DFT results

Within hybrid DFT (HSE06), neutral interstitial Ar (Ar(i)) in Ga2In9Mg in P4/mmm (24-atom cell, chemical potentials of the pure elements) (remark: doubtful: it includes the strain energy of another functional's geometry) is found to have a defect formation energy of 1.97 eV.

Within MVS, the (111) surface of L12 MnPd3 in Pm-3m (11.1 Å film) is found to have a WF of 4.64 eV.

PtPd8As2 in C2/m was studied in DFT (r2SCAN), where its volume per atom equals 15.3 Å^3/atom.

Cl substituting for O (2-fold site) in NaCdVO4 in Cmcm (1 in 16) was studied in hybrid DFT (HSE06) (remark: doubtful: differences from other cells or methods may come from unequal k-meshes, smearings or other settings), where its largest local magnetic moment (spin contribution) equals 0.732 μ_B.

Br-site Te (Te(Br)) in CuH6N2Br in C2/c (dopant: Te, 25%) was studied in DFT (r2SCAN), where its total spin moment per cell equals 1 μ_B and its largest local magnetic moment (spin contribution) equals 0.228 μ_B.

Within r²SCAN+SOC, the (100) surface plane of Ga3PtSr in Cmcm (t_film = 12.6 Å) is found to have a calculated band gap of 0.00 eV.

Within HSEsol+SOC, the (10-10) surface plane of Al3RuTa2 in P63/mmc (t_film = 4.4 Å) is found to have a density of states N(E) averaged over approximately EF ± 0.2 eV of 0.383 states/eV per atom.

A neutral As antisite on the S site (As(S)) (next to 1 S) in a sheet of AsS2 (30-atom supercell, S-rich conditions) was studied in PET-OMat-S (machine-learned potential) (remark: doubtful: it relaxed to a cell whose proportions differ from the given one's by over 8%), where its defect formation energy equals 0.90 eV.

Within rev-vdW-DF2, N-site F (F(N)) in Zr6Hf3N in Cmc21 (1 of 4 replaced) (remark: doubtful: it includes the strain energy of another functional's geometry) is found to have an energy of substitution of 0.45 eV.

Within LAK, Ni4FeZr in F-43m (remark: doubtful: it includes the strain energy of another functional's geometry) is found to have a formation energy per atom of -0.19 eV atom⁻¹.

Within DFT (r2SCAN), the (001) surface plane of FeLaF6 in Fm-3m (t_film = 12.8 Å) is found to have a conduction band minimum below the vacuum level of 5.56 eV.

Within hybrid DFT (HSE06), the (11-20) surface plane of Ca4N2ClI in R-3m (t_film = 7.4 Å) is found to have an average distance from each atom to its closest neighbor of 2.464 Å, a distance between the top and bottom atomic planes of the slab of 7.080 Å and a min. internuclear distance of 2.222 Å.